Computed values

When the reaction N-H* + HfCp2Cl2 → N-Hf(C5H5)2Cl* + HCl (HfCp2Cl2 = dichlorobis(cyclopentadienyl)hafnium) at a full inhibitor layer of acetic acid (bound by AcOH + NH2* → C2H3O2* + NH3; 4.3 per nm²) on a-Si$_3$N$_4$ with 4.3 NH$_2$/nm² and 4.3 NH/nm² (1.16 nm² surface unit cell) is calculated with optB88-vdW//r2SCAN+rVV10 (remark: not checked against measurements; its edge-sharing tetrahedra may be unusually reactive; one patch of a glass that a learned potential made; the slab has a lower form), the ΔE, separated reactants → separated products is 1.91 eV.
When one Xe atom in B/P co-doped amorphous silica (3 B and 2 P per 14 Si, Si$_{28}$B$_6$P$_4$O$_{75}$ supercell) (lowest-energy site in one cell, centered 2.95 Å from the nearest atom of the pristine glass, shortest contact Xe–O 3.20 Å) is calculated with PBE0-D3(BJ) on r2SCAN+rVV10 geometries (remark: not checked against measurements; the glass is a bond-switching model), the incorporation energy relative to the isolated gas species (negative if bound) is -0.13 eV.